First-principles data

crystal  space group  theory  Rh-site V<sub>zz</sub> [×10²¹ V/m²]  Rh-site field-gradient asymmetry parameter  Ga-site V<sub>zz</sub> [×10²¹ V/m²]  Ga-site field-gradient asymmetry parameter  Ga NQCC (absolute value) [MHz]  highest-frequency Ga NQR line [MHz]
Ga3 Rh1 Sc8  #186  DFT (r2SCAN)  3.89  0.00  3.77  0.29  15.6  7.91